{"compound": "Bi2TiO5", "space_group": "C2/c, #15", "method": "r²SCAN", "remark": "without LO-TO splitting", "highest Γ-point phonon frequency [cm^-1]": 791}
{"compound": "MoO3", "space_group": "Pnma", "system": "electrons", "method": "r2SCAN+SOC", "thermoelectric power at 900 K and a carrier density of 1e+18 cm⁻³ [uV/K]": -728, "thermoelectric power at 900 K and a carrier density of 1e+19 cm⁻³ [uV/K]": -530, "thermoelectric power at 900 K and a carrier density of 1e+20 cm⁻³ [uV/K]": -332, "thermoelectric power at 900 K and a carrier density of 1e+21 cm⁻³ [uV/K]": -140}
{"compound": "Rb2Sn(IO3)6", "space_group": "R-3, #148", "system": "600 K", "method": "r²SCAN", "lattice thermal conductivity (k_L) [W m⁻¹ K⁻¹]": 0.87, "lattice thermal conductivity κ_pure of isotopically pure material [W m⁻¹ K⁻¹]": 0.87, "κ_ph with boundary scattering for 100 nm grains [W m⁻¹ K⁻¹]": 0.82, "phonon thermal diffusivity [mm²/s]": 0.37, "constant-volume heat capacity [MJ/(m³ K)]": 2.34, "heat-capacity-weighted anharmonic phonon linewidth as a percentage of frequency": 6.6}
{"compound": "zirconium nitride fluoride", "space_group": "P2_1/c, #14", "method": "HSE06", "high-frequency dielectric constant": 5.15, "index of refraction": 2.27, "double refraction": 0.606, "below-bandgap Fresnel reflectance": 0.151, "optical polarizability [Å³ per formula unit]": 5.26}
{"compound": "Ta9NbO25", "space_group": "I-4", "method": "r²SCAN", "highest electromechanical coupling k² in the thickness-shear mode [%]": 0.1, "largest effective transverse piezoelectric coefficient of a clamped film [C/m²]": 0.16, "largest energy harvesting figure of merit e_31,f²/ε [GPa]": 0.08}
{"compound": "mullite-type YMn2O5", "method": "r2SCAN+U and HSE06", "ω_LO,max [cm^-1]": 738}
{"compound": "Mn23C6", "space_group": "Fm-3m", "method": "r²SCAN", "root-mean-square displacement of Mn along one axis at 298 K [Å]": 0.065, "root-mean-square displacement of C along one axis at 298 K [Å]": 0.075}
{"compound": "SrSb2", "space_group": "P2_1/m, #11", "method": "r2SCAN+SOC", "remark": "The undoped crystal's own electrons and holes change the coefficient by 10 μV/K or more up to 10¹⁹ per cm³ at 300 K, up to 10²⁰ at 600 K and up to 10²⁰ at 900 K, and the second set's often at heavier doping and lower temperature too. Those values, of which some even have their sign reversed, hang on the gap, and on giving electrons and holes the same relaxation time. r2SCAN usually makes a gap too narrow. HSE06 gives these bands a gap of 0.07 eV", "σ/τ at zero doping and T = 300 K [×10¹⁸ per Ω m s]": 1.4, "σ/τ at zero doping and T = 600 K [×10¹⁸ per Ω m s]": 6.6, "σ/τ at zero doping and T = 900 K [×10¹⁸ per Ω m s]": 14}
{"compound": "CeHf3O8", "space_group": "P1, #1", "system": "300 K", "method": "r²SCAN", "lattice thermal conductivity (k_L) [W m⁻¹ K⁻¹]": 5.0, "lattice thermal conductivity κ_pure of isotopically pure material [W m⁻¹ K⁻¹]": 5.1, "κ_ph with boundary scattering for 100 nm grains [W m⁻¹ K⁻¹]": 3.7, "phonon thermal diffusivity [mm²/s]": 1.8, "constant-volume heat capacity [MJ/(m³ K)]": 2.73, "heat-capacity-weighted anharmonic phonon linewidth as a percentage of frequency": 2.5}
{"compound": "SrHfTeO6", "space_group": "P-31c, #163", "system": "hole-type charge carriers", "method": "HSE06+SOC", "thermoelectric power at 300 K and a carrier density of 1e+18 cm⁻³ [uV/K]": 715, "thermoelectric power at 300 K and a carrier density of 1e+19 cm⁻³ [uV/K]": 516, "thermoelectric power at 300 K and a carrier density of 1e+20 cm⁻³ [uV/K]": 320, "thermoelectric power at 300 K and a carrier density of 1e+21 cm⁻³ [uV/K]": 138}
{"compound": "Ca3TeO6", "space_group": "R-3", "system": "at 600 K", "method": "r²SCAN", "ω at 50% κ_ph accumulation (100 nm grains) [cm^-1]": 79, "ω at 90% κ_ph accumulation (100 nm grains) [cm^-1]": 186}
{"compound": "CaZr(AsO4)2", "space_group": "I-4m2, #119", "system": "300 K", "method": "r²SCAN", "100 × F_cubic/F_harmonic at classical thermal displacements": 14, "four-phonon percentage of the total scattering rate of heat-carrying phonons": 6, "percentage contribution of tunneling to thermal conductivity": 4}
{"compound": "MgSc2F8", "space_group": "C2/m, #12", "method": "r²SCAN", "electron Fröhlich coupling constant": 10.7, "Fröhlich coupling constant α for holes": 8.21, "average longitudinal optical (LO) phonon energy [meV]": 66}
{"compound": "scandium iodide", "space_group": "R-3, #148", "system": "300 K", "method": "r2SCAN+rVV10", "frequency ω at which the normalized cumulative κ_L reaches 50% [cm^-1]": 30, "frequency ω at which the normalized cumulative κ_L reaches 90% [cm^-1]": 75}
{"compound": "magnesium iodate", "space_group": "P2_1, #4", "method": "r²SCAN", "I–O nearest-neighbor distance [Å]": 1.81, "Mg–O nearest-neighbor distance [Å]": 2.06}
{"compound": "niobium diphosphide", "space_group": "C2/m, #12", "system": "free carriers (electrons)", "method": "r2SCAN+SOC", "remark": "The undoped crystal's own electrons and holes change the coefficient by 10 μV/K or more up to 10²⁰ per cm³ at 300 K, up to 10²⁰ at 600 K and up to 10²⁰ at 900 K, and the second set's often at heavier doping and lower temperature too. Those values, of which some even have their sign reversed, hang on the overlap, and on giving electrons and holes the same relaxation time. r2SCAN can close a real gap. HSE06 gives these bands no gap", "thermoelectric power at 600 K and a carrier density of 1e+18 cm⁻³ [uV/K]": 14, "thermoelectric power at 600 K and a carrier density of 1e+19 cm⁻³ [uV/K]": 11, "thermoelectric power at 600 K and a carrier density of 1e+20 cm⁻³ [uV/K]": -20, "thermoelectric power at 600 K and a carrier density of 1e+21 cm⁻³ [uV/K]": -54}
{"compound": "K2La2Ti3O10", "space_group": "I4/mmm", "system": "electrons", "method": "r2SCAN+SOC", "max. power factor/τ (T = 300 K) [×10¹⁰ W/(m K² s)]": 3.9, "max. power factor/τ (T = 600 K) [×10¹⁰ W/(m K² s)]": 8.7, "max. power factor/τ (T = 900 K) [×10¹⁰ W/(m K² s)]": 15}
{"compound": "MgP", "space_group": "P4_2/mnm, #136", "system": "600 K", "method": "r²SCAN", "ω at 50% κ_ph accumulation (100 nm grains) [cm^-1]": 92, "ω at 90% κ_ph accumulation (100 nm grains) [cm^-1]": 236}
{"compound": "MgZr4O9", "space_group": "C2/m, #12", "system": "300 K", "method": "r²SCAN", "lattice thermal conductivity (k_L) [W m⁻¹ K⁻¹]": 6.5, "lattice thermal conductivity κ_pure of isotopically pure material [W m⁻¹ K⁻¹]": 6.6, "κ_ph with boundary scattering for 100 nm grains [W m⁻¹ K⁻¹]": 4.9, "phonon thermal diffusivity [mm²/s]": 2.5, "constant-volume heat capacity [MJ/(m³ K)]": 2.63, "heat-capacity-weighted anharmonic phonon linewidth as a percentage of frequency": 2.5}
{"compound": "K2Nb3O5Cl7", "space_group": "C2/c, #15", "method": "r²SCAN", "vibrational contribution to the free energy at 50 K [meV atom⁻¹]": 44, "vibrational contribution to the free energy at 100 K [meV atom⁻¹]": 39, "vibrational contribution to the free energy at 200 K [meV atom⁻¹]": 20, "vibrational contribution to the free energy at 298 K [meV atom⁻¹]": -8, "vibrational contribution to the free energy at 600 K [meV atom⁻¹]": -136, "vibrational contribution to the free energy at 1000 K [meV atom⁻¹]": -362}
{"compound": "RhSbSe4", "space_group": "C2/m, #12", "system": "300 K", "method": "r2SCAN+rVV10", "κ_L,a [W m⁻¹ K⁻¹]": 2.6, "b-axis lattice thermal conductivity [W m⁻¹ K⁻¹]": 24, "c-axis phonon thermal conductivity k_ph [W m⁻¹ K⁻¹]": 21}
{"compound": "Sm3MnAlS7", "space_group": "P63", "system": "at 600 K", "method": "r²SCAN", "lattice thermal conductivity (k_L) [W m⁻¹ K⁻¹]": 1.0, "lattice thermal conductivity κ_pure of isotopically pure material [W m⁻¹ K⁻¹]": 1.1, "κ_ph with boundary scattering for 100 nm grains [W m⁻¹ K⁻¹]": 0.87, "phonon thermal diffusivity [mm²/s]": 0.56, "constant-volume heat capacity [MJ/(m³ K)]": 1.87, "heat-capacity-weighted anharmonic phonon linewidth as a percentage of frequency": 5.3}
{"compound": "ordered Hf0.5Ti0.5O2", "space_group": "P1, #1", "method": "r²SCAN", "remark": "signs depend on the cell's orientation", "d11 [pC/N]": 0.3, "d12 [pC/N]": -2.2, "d13 [pC/N]": 0.5, "d14 [pC/N]": 5.4, "d15 [pC/N]": -1.0, "d16 [pC/N]": 17.5}
{"compound": "alpha-boron", "system": "free carriers (electrons)", "method": "PBEsol on HSE06 bands", "remark": "The power factor isn't converged with the carriers' mesh of wavevectors", "a-axis conductivity mass at 300 K [m0]": 0.63, "transport effective mass in the c direction at 300 K [m0]": 1.7}